Calculated properties

We ran r²SCAN+U fit to orders on CoNiKF6 [Cccm, #66] (transition: Néel) and found that its Curie-Weiss temperature from energy mapping is -549 K, its magnon bandwidth W from a fit to the energies of magnetic configurations is 109 meV and its magnon speed from a fit to the energies of magnetic configurations is 29.4 km/s.